When Sb2PTe3 (#8) is calculated with r²SCAN+D3(BJ), the enthalpy of formation is 0.04 eV per atom.
We ran optPBE-vdW on MnFe3CoNi3 (Imm2) and found that its electronic density of states near the Fermi level (within about 0.2 eV) is 1.206 states/eV per atom, its DOS spin polarization near E_F is 27.18 % and its maximum local spin moment is 2.358 μB.